| Compound | Case | Theory | Remark | Stable charge across the gap of Si0.5Ge0.5 [e] |
|---|---|---|---|---|
| an O vacancy with added 2 H near the interface of SiO2 on Si0.5Ge0.5(001) strained to Si | 0.3 Å into the Si0.5Ge0.5 from interface 1 | DFT-HSE06 | one site in one model; shallow levels aren't counted | 0.00 |